Simulation summary

Al(CH3)ClI adsorbed on Al-terminated D023-ZrAl3(110) by detailed balance with unit sticking on RPBE//rev-vdW-DF2 (remark: the same calculation in rev-vdW-DF2 missed its lab check on binding energies; some starts fell apart, so it may be short-lived) → log10 of the desorption rate constant in s⁻¹ (200 °C) 6.2, log10 of the desorption rate constant in s⁻¹ (300 °C) 8.1, log10 of the desorption rate constant in s⁻¹ (400 °C) 9.4
hexagonal lanthanum(III) oxide, F_O–Va_O complex, charge -3, spin 1, on the O site with 6 La at a mean 2.73 Å and the O site with 4 La at a mean 2.39 Å, about C1 symmetry, nucleus: F with 6 La at 2.64 to 2.95 Å and 1 O at 2.98 Å, part of the defect, 2.91 Å from the atom with the most spin by DD-PBE0 on HSE06 geometries (remark: the ground state is unsure) → isotropic ¹⁹F hyperfine coupling a 38.3 MHz, axial ¹⁹F hyperfine coupling b (A∥ = a + 2b) 4.75 MHz, net spin on the atom (in its Voronoi cell) 0.072 electrons
α-cristobalite SiO2(101) with 4.9 single silanols per nm², band of the Si-O stretch of OH bonded to Hf and Si (mixed with the torsion of OH bonded to Si; 2 modes per cell) at the reacting site before the step Hf-O-H* + Zr(NMe2)4 → Hf-O-Zr(NMe2)3* + HNMe2 (earlier: HfCl4 binds at O-H and loses Cl as HCl, then H2O replaces the grafted group's Cl with OH, releasing HCl (three times)), 1.6 nm² cell by PBEsol → mean length of the stretching bonds 1.679 Å
a-In–Ga–Zn–O with cation ratio In:Ga:Zn = 1:1:2, Zn atom (bonded to 4 O; 3.06 Å from the defect) at an O vacancy (charge +2; the missing O was bonded to 2 Ga and 1 Zn; nearest metals Zn at 2.6 Å, Ga at 2.9 Å, Ga at 3.0 Å, Zn at 3.1 Å and Zn at 3.2 Å) by r2SCAN (remark: not checked against measurements; a learned potential made the glass; includes a lasting rearrangement of the glass; without the cell's charged background, about 0.2 eV higher per unit of positive charge; with the core hole its sign may differ) → initial-state Zn 1s binding-energy shift (relative to its element's mean in the defect-free film) -0.06 eV, initial-state Zn 1s binding-energy shift (relative to the same atom without the defect) 0.05 eV
SiH3N(CH3)2/N(CH3)2-covered δ-Ni2Si(100) (b < a < c, Ni-terminated, 3.8 N(CH3)2/nm²), A = 1.05 nm² by optB88-vdW//rev-vdW-DF2 (remark: the same calculation in rev-vdW-DF2 missed its lab check on clean surfaces; the surface itself rearranges; the layer rearranges into a higher form than its reference, and a lower one may exist) → adsorption energy (negative if bound) -1.42 eV
(010) surface of fluorinated β-Ga2O3, 11.6 F atoms/nm², ligand transfer F* + CH3COCl → Cl* + CH3COF, which hands Cl to a top Ga atom (originally bonded to 3 F and 2 O), cell area 1.37 nm² by RPBE//r2SCAN+rVV10 (remark: not checked against measurements; the surface is metastable, as it has a lower form) → energy of the most strongly bound state found (relative to the separated reactants) -0.38 eV
CH2C(CH)CH2 adspecies on the Al termination of NiAl(100) by rev-vdW-DF2 (remark: this method missed its lab check) → formation energy (against CH4(g) and H2(g)) 2.09 eV
amorphous In-Zn oxide (In:Zn = 1:1), O atom (bonded to 2 In and 2 Zn at 1.96 to 2.24 Å), defect-free, quenched sample 5 by r2SCAN with semicore states (remark: such values missed their lab check; a learned potential made the glass) → quadrupole coupling C_Q of ¹⁷O -3.39 MHz
GaAs (gallium(III) arsenide), As_Ga–O_As complex, charge 0, spin 1/2, about C3v symmetry, nucleus: As with 4 Ga at 2.45 to 2.51 Å, 4.54 Å from the atom with the most spin, mean of 6 alike by HSE06 (remark: this charge is never the stable one; the cell is far too small for this state) → quadrupole coupling eQVzz/h of ⁷⁵As -27.4 MHz, field-gradient asymmetry η 0.78, net spin on the atom (in its Voronoi cell) 0.014 electrons, net s spin on the atom (in its PAW sphere) 0.003 electrons, net p spin on the atom (in its PAW sphere) 0.002 electrons, net d spin on the atom (in its PAW sphere) 0.001 electrons
ferroelectric orthorhombic hafnium dioxide, Va_O–H_i complex, charge -1, at a 4-fold site of O, C1 symmetry, local vibrational mode: the highest of 3 by RPBE at r2SCAN's lattice → harmonic wavenumber 1669 cm-1
NH2 adsorbate on a bare α-Al2O3(1-102) slab, molecular adsorption, coverage 0.82 nm⁻² by HSE06-D3//r2SCAN+rVV10 (remark: not checked against measurements) → adsorption energy (negative if bound) -1.48 eV
CoCp(CO)2 adsorbed on bare Pt(111), molecular adsorption, coverage 0.94 nm⁻² by r2SCAN+rVV10 (remark: the program warned about an electronic state) → net Bader charge on the adsorbate 0.23 e, work function change on adsorption -1.02 eV
an O vacancy with added H near the interface of monoclinic HfO2(001) on amorphous SiO2, 0.2 Å into the monoclinic HfO2 from interface 1 by r2SCAN (remark: one site in one model; the passivant doesn't stay bonded at the defect; the defect moves or rebonds away from this site; includes a wider rearrangement of the stack; its depth differs with its charge; the same calculation in HSE06 missed its lab check) → transition level above valence band of monoclinic HfO2 (+3/+1) 2.71 eV
clean wz-ZnO(10-10) surface, surface O atom (bonded to 3 Zn, and to Si of the adsorbate; 0.2 Å above the adsorbate-free surface's top heavy atom) beside reacted SiMe3Cl (split into C3H9Si (on O) and Cl (on Zn)), 0.75 nm⁻² coverage by r2SCAN on r2SCAN+rVV10 geometries (remark: other products may be lower) → Bader charge of O (ground state) -1.47 e, Bader charge of O (with the core hole, counting its charge) -0.91 e
aqueous cleavage of the Ge-Ge bond of Ge(OH)-Ge at a corner of a ten-atom cage cut from germanium and capped with H, as on a (111) face (a cluster model of germanium) by water, associative reaction in pure water with 3 more waters included explicitly by LC-ωPBE-D3(BJ)/SMD//B3LYP-D4 (remark: this method missed its lab check; ωB97M-V's barriers for Ge and SiGe are far above those from measured etch rates) → Gibbs energy barrier at 25 °C (largest rise from the reactants or any minimum reached first) 158.7 kJ/mol, log10 of the Eyring rate per bond in s⁻¹ (25 °C, in pure water) -15.0
aqueous conversion of [As(PO4)(OH)2]²⁻ (trigonal pyramidal, singlet, ligand bound by 1 phosphoryl O) to [AsO(HPO4)(OH)]²⁻ (trigonal pyramidal, singlet, ligand bound by 1 phosphoryl O, protonated at phosphoryl O), balanced by liquid water; ligand, in any protonation state: phosphate by PBE0-D3(BJ)/SMD//B3LYP-D4 with no outer waters (remark: not checked against measurements) → standard Gibbs energy change at 25 °C 9.3 kJ/mol
crystalline Si(001) with a nitrided SiO2 overlayer, O atom (bonded to 2 Si at 1.62 Å with an angle of 131°; 3.5 Å from the defect's centre; 2.0 Å into the amorphous SiO2 from the interface) at a Si dangling bond (backed by three Si) with added Cl (charge 0; 0.4 Å into the Si from the interface) in a stack by r2SCAN ΔSCF on HSE06 geometries (remark: atoms' shifts narrowly missed their lab check; one small model of the interface) → core-level O 1s binding-energy shift (relative to the mean line inside the amorphous SiO2 without the defect) -0.34 eV
(V_N + O) near the interface of polar-oriented GaN with overlying Si3N4, interface 1 between GaN (Ga face, (0001)) and amorphous Si3N4, 1.5 Å into the Si3N4 by TASK (remark: one site in one model; shallow levels aren't counted; the defect moves or rebonds away from this site) → stable charge with the Fermi level at the VBM of GaN 1 e, stable charge with the Fermi level at the CBM of GaN -1 e
pristine Ir(111), O atom (in Cl2MoO; bonded to Mo, and to Ir of the surface) of the adsorbed product of the step MoO2Cl2 → MoOCl2* + O*, 0.98 nm⁻² coverage by r2SCAN+rVV10 (remark: the product may have lower forms) → bond length O-Mo 1.74 Å, bond length O-Ir (to the surface) 2.14 Å, height above the adsorbate-free surface's top heavy atom 2.2 Å
clean 4H-SiC(11-20) surface, Hf atom (bonded to 4 Cl, and to C of the surface) of intact adsorbed HfCl4, 0.93 nm⁻² coverage by HSE06 ΔSCF on r2SCAN+rVV10 geometries (remark: not checked against measurements; less sure, as electrons probably drifted into a level that the hole pulls down; less sure for a transition metal in a compound) → core-level Hf 4f7/2 binding-energy shift (relative to Hf bonded to 4 Cl in gaseous HfCl4) -1.63 eV
gaseous SiH2F(NsBu2), name: (di-sec-butylamino)fluorosilane by binary-encounter-Bethe (BEB) theory on G0W0 levels//ωB97X-D3(BJ) (remark: not checked against measurements) → total electron-impact ionization cross section at 10 eV 0.171 Å², total electron-impact ionization cross section at 12 eV 0.545 Å², total electron-impact ionization cross section at 15 eV 3.13 Å², total electron-impact ionization cross section at 20 eV 9.69 Å², total electron-impact ionization cross section at 30 eV 19.7 Å², total electron-impact ionization cross section at 50 eV 27.9 Å²
amorphous InZnO_x (In/Zn = 5/1), O atom (bonded to 2 In and 2 Zn; 2.73 Å from the defect) at an O vacancy (charge +2; the missing O was bonded to 4 In; nearest metals In at 2.3 Å, In at 2.7 Å, In at 2.7 Å, In at 2.9 Å and In at 3.5 Å) by LAK on r2SCAN geometries (remark: such values missed their lab check; a learned potential made the glass; includes a lasting rearrangement of the glass) → quadrupole coupling C_Q of ¹⁷O -0.89 MHz
pyridine (C5H5N) on the clean (111) surface of silver, molecular adsorption, coverage 0.87 nm⁻² by r2SCAN+rVV10 → deformation energy of the surface 0.02 eV, deformation energy of the adsorbate 0.01 eV, interaction energy of the deformed adsorbate and surface -0.78 eV, nonlocal dispersion term of the adsorption energy -0.32 eV
wurtzite GaN (P63mc), As on N's site next to F on N's site, charge +1, spin 1/2, about C1 symmetry, nucleus: Ga with 3 N at 1.93 to 1.94 Å and 1 As at 2.31 Å, 3.69 Å from the atom with the most spin by HSE06 (remark: this charge is never the stable one) → quadrupole coupling eQVzz/h of ⁶⁹Ga 8.19 MHz, field-gradient asymmetry η 0.29, net spin on the atom (in its Voronoi cell) 0.010 electrons, net s spin on the atom (in its PAW sphere) 0.002 electrons, net p spin on the atom (in its PAW sphere) 0.004 electrons, net d spin on the atom (in its PAW sphere) 0.001 electrons
gaseous BF2(OH2), name: aquadifluoroboron by binary-encounter-Bethe (BEB) theory on G0W0 levels//ωB97X-D3(BJ) (remark: this method missed its lab check) → peak total electron-impact ionization cross section 6.65 Å²
Y at the Σ5 (001) twist grain boundary in bcc Mo, one solute atom per 0.99 nm² by r2SCAN (remark: not checked against measurements) → free-surface segregation energy from a substitutional site in bulk Mo (negative if bound) (solute left where the cleavage finds it) -3.23 eV
formation of cyclo[CH2CH2CHCHCH]* and H* from cyclo[CH2CH2CH2CHCH]* on the HfN(100) facet with Hf/N termination by RPBE//rev-vdW-DF2 → activation barrier from the adsorbed reactant 0.91 eV, energy of the transition state relative to the gas-phase reactant 0.76 eV
Ge(100)-(2×1) with coadsorbed OH and H (one pair per dimer, all OH along one edge of the dimer row), band of the antisymmetric C-H stretch of CH3 bonded to N (the 3rd highest in wavenumber of 3 such; 4 modes per cell) at the reacting site after the step O-H* + Hf(NEtMe)4 → O-Hf(NEtMe)3* + HNEtMe, simulation cell of 1.3 nm² by PBEsol (remark: not checked against measurements; the product may have lower forms) → infrared intensity (per cell, field normal to the surface) 9.4 km/mol
fragmentation of surface-bound AlCp(N(CH3)2)2 into Al(N(CH3)2)2 and cyclopentadienyl adsorbates on the aluminum/rhodium-terminated (110) facet of RhAl by harmonic transition-state theory on rev-vdW-DF2 (remark: this method missed its lab check on barriers; an adsorbate's ring lies on the surface, and has nearly left its metal; an earlier saddle may be higher) → log10 of the forward rate constant in s⁻¹ (200 °C) 13.0, log10 of the forward rate constant in s⁻¹ (300 °C) 13.1, log10 of the forward rate constant in s⁻¹ (400 °C) 13.1
inward migration of B at the mixed Mo/Si-terminated (110) surface of tetragonal MoSi2, 1.9 B nm⁻², initial state: lowest-energy site ≤ 2.15 Å deep, final state: lowest-energy site 2.15–4.3 Å deep by BEEF-vdW + harmonic transition-state theory on rescaled rev-vdW-DF2 geometries and vibrations (remark: not checked against measurements; metastable, as a structure with a displaced host atom lies lower; the saddle leads to a state with a displaced host atom) → log10 of the rate constant in s⁻¹ (200 °C) -7.2, log10 of the rate constant in s⁻¹ (300 °C) -3.6, log10 of the rate constant in s⁻¹ (400 °C) -1.2
monoclinic zirconium oxide, Y_Zr–H_i complex, charge -1, spin 1/2, about C1 symmetry, nucleus: Y with 7 O at 2.16 to 2.36 Å, part of the defect, 4.25 Å from the atom with the most spin by DD-PBE0 on HSE06 geometries (remark: hardly checked against measurements for such a metal; this charge is never the stable one; the isotropic part lacks core polarization) → isotropic ⁸⁹Y hyperfine coupling a -0.06 MHz, axial ⁸⁹Y hyperfine coupling b (A∥ = a + 2b) -0.03 MHz
Ru(10-10) with a terrace O coverage of 1.1 nm⁻², etch step *RuO2 + *O → RuO3(g) (the Ru is an adatom, and takes O from the terrace), cell area 0.92 nm² by rev-vdW-DF2//r2SCAN+rVV10 (remark: not checked against measurements; its electronic state is in doubt; r2SCAN+rVV10's magnetism here may be an artefact) → reaction energy (to the separated products) 7.04 eV, reaction energy (to the adsorbed products, before desorption) 0.58 eV, desorption energy of the gaseous product 6.46 eV